First-principles data

Compound & System & Method & Remark & Core-level In 3d5/2 binding energy (from the vacuum level of the adsorbate-free surface, calibrated to one measured line) [eV] \\
\hline
clean (110)-oriented InAs surface & surface In atom (bonded to 3 As, and to N of the adsorbate; 0.3 Å below the adsorbate-free surface's top heavy atom; one of 2 alike) beside the adsorbed product of the step N2H4 → NHNH2* + H* (N2H4 dissociates at a bond to H), θ = 0.64 nm⁻² & HSE06 ΔSCF on r2SCAN+rVV10 geometries & its lab check passed, but had no case like this; its calibration, in a metal, may not carry over; the product may have lower forms & 448.94 \\
clean (110)-oriented InP surface & surface In atom (bonded to 3 P, and to O of the adsorbate; 2.5 Å below the adsorbate-free surface's top heavy atom) beside intact adsorbed O2, θ = 0.68 nm⁻² & r2SCAN ΔSCF on r2SCAN+rVV10 geometries & its lab check passed, but had no case like this; its calibration, in a metal, may not carry over; a bond of the surface opens & 449.37 \\
hydroxylated bixbyite In$_{2}$O$_{3}$(111) surface with 3.4 bridging OH groups per nm² & surface In atom (bonded to 5 O; 1.5 Å below the adsorbate-free surface's top heavy atom) beside the adsorbed product of the step O-H* + Si2Cl6 → O-Si(SiCl3)Cl2* + HCl (SiCl3 = trichlorosilyl), θ = 0.56 nm⁻² & PBEsol ΔSCF on r2SCAN+rVV10 geometries & its lab check passed, but had no case like this; its calibration, in a metal, may not carry over; the product may have lower forms & 448.66 \\